SiBr3N(CH3)2* decomposition to N(CH3)2* and SiBr3* over the Si-terminated (210) facet of TiSi (lattice parameters ordered b < c < a) / harmonic transition-state theory on r2SCAN+rVV10//rev-vdW-DF2 (remark: the same calculation in rev-vdW-DF2 missed its lab check on barriers) / log10 k_fwd (s⁻¹) at 200 °C -2.3 / log10 k_fwd (s⁻¹) at 300 °C 0.2 / log10 k_fwd (s⁻¹) at 400 °C 2.0 / log10 of the reverse rate coefficient in s⁻¹ per surface site at 300 °C, for unit coverages of the reacting species -8.7 / base-10 logarithm of the reactive sticking coefficient at 300 °C -8.9
LaAu (space group Cmcm, orthorhombic), r²SCAN meta-GGA geometry, axes labelled b, c, a from longest to shortest / HSE06 + Boltzmann transport with a constant mean free path (remark: not checked against measurements) / transverse ordinary magnetoresistance Δρ/ρ0 (three-axis mean, B × mean free path = 100 T·nm) 1.6 % / transverse ordinary magnetoresistance Δρ/ρ0 (three-axis mean, B × mean free path = 1000 T·nm) 43 % / orbital magnetoresistance with field parallel to current (average of three axes, B times mean free path = 100 T nm) 0.73 % / orbital magnetoresistance with field parallel to current (average of three axes, B times mean free path = 1000 T nm) 17 %
bulk Ge (Fd-3m) containing Tl_Ge defects at a site fraction of 1.56% (6.8×10²⁰ cm⁻³), periodically doped with neutral impurities, r2SCAN cell parameters from before doping, excluding SOC, CB edge read at the L point / LAK on r2SCAN geometries (remark: not checked against measurements) / Ω_cell × rms hole–dopant matrix element Mkk′ for k and k′ 0.55 Å⁻¹ apart at 0.38 eV from the band edge 130 eV Å³
baddeleyite-type hafnium oxide, H_i, q = +1, without phonon-carrier scattering, orientational average / HSE06 (partly with r2SCAN force constants) + T-matrix and Boltzmann transport (remark: the same calculation in r2SCAN missed its lab check on dopants that give free carriers; the defect's scattering is probably a little low; the host's anharmonic force constants fit less well than usual) / lattice heat conductivity for 1 × 10¹⁷ defects per cubic centimetre at 300 K 13.1 W m-1 K-1 / κ_lat(300 K) at a defect concentration of 1×10¹⁸ cm⁻³ 13.0 W m-1 K-1 / κph (T = 300 K, n_def = 1 × 10¹⁹ cm⁻³) 13.0 W m-1 K-1 / lattice thermal conductivity at 300 K for a defect concentration of 1 × 10²⁰ cm⁻³ 12.5 W m-1 K-1 / lattice thermal conductivity κL (300 K, 1e21 defects/cm³) 9.66 W m-1 K-1
complex formation in water according to [Ba(H2O)9]²⁺ + C6H5O7³⁻ = [Ba(C6H5O7)(H2O)5]⁻ + 4 H2O, ligand, in any protonation state: citrate / r2SCAN-D4/SMD//B3LYP-D4 with 12 explicit outer waters (remark: the same calculation in ωB97M-V/SMD missed its lab check; the method's mean absolute error on like measurements is 1.9 log units) / log K for binding at 25 °C 4.3
GeO2 (germanium dioxide) (space group P4_2/mnm, tetragonal), shear displacement by [100] across the (001) plane, interlayer distance across the slip plane: 1.44 Å / HSE06 on r2SCAN geometries (remark: not checked against measurements; the crystal came apart on this path, so it's no barrier to slip) / unstable stacking energy, atoms relaxed laterally as well as along the fault normal 4649 mJ/m²
gaseous SnMe3(NH2), name: amidotrimethyltin / CCSD(T)//ωB97X-D3(BJ) (remark: not checked against measurements; the ion is at best metastable) / adiabatic EA -0.54 eV / vertical photodetachment energy of the anion 0.64 eV
amorphous HfO2 between TiN(001) electrodes with 5.2 more O per nm², Hf atom (bonded to 6 O at 2.03 to 2.38 Å and 1 Cl at 2.64 Å; bonded to the added Cl; 3.5 Å into the amorphous HfO2 from the electrode's outer plane) at interstitial Cl (2.3 Å into the amorphous HfO2 from the electrode's outer plane) in a stack / PBEsol ΔSCF on r2SCAN geometries (remark: atoms' shifts narrowly missed their lab check; one small model of the interface; the stack has a lower, rebuilt form; includes a wider rearrangement of the stack; the oxide's binding energies are probably too high) / Hf 4f binding energy relative to gas-phase HfF4 (solid referenced to the Fermi level, gas to the vacuum level) -8.58 eV